1. zinc blende AsGa (F4̄3m, No. 216), Va_Ga defect, charge -1, spin 1, about C3v symmetry, nucleus: As with 3 Ga at 2.43 Å, 3.63 Å from the atom with the most spin: PBEsol on HSE06 geometries (remark: probably depends on the cell's size) N↑ − N↓ in the atom's Voronoi cell 0.025 electrons